Within DFT (PBEsol), the (100) surface plane of tetragonal CoFeMn (space group I4mm) (4.2 Å thick layer) is found to have a work function of 4.0 eV.

Within DFT (PBE), a (100)-cut slab of Al3Ta (about 8 Å thick, with indium in place of the outermost aluminum) is found to have a work function of 4.2 eV.

Within DFT (PBE), the (010) surface plane of orthorhombic ZrCs2PAs (space group Immm) (5.3 Å thick layer) is found to have a work function of 2.9 eV.

The (0001) surface of In (space group R-3m) (9.8 Å film) was studied in DFT (PBE), where its work function equals 4.0 eV. As measured, In (tetragonal, In type, I4/mmm) has a work function of 4.08 eV.

The (001) surface plane of orthorhombic Pt2Mo (space group Immm) (4.1 Å thick layer) was studied in optB88-vdW, where its work function equals 5.9 eV.

The (10-10) surface of CoNi2Si6 (space group P-3m1) (13.1 Å film) was studied in DFT (PBEsol), where its work function equals 4.8 eV.

The (11-20) surface plane of WC-type NbN (4.4 Å thick layer) was studied in DFT (PBE), where its work function equals 3.8 eV. Experiment gives NbN (phase not stated) a work function of 3.92 eV.

The (001) surface of CuNi3Sn2 (space group Immm) (6.4 Å film) was studied in DFT (PBEsol), where its work function equals 4.4 eV.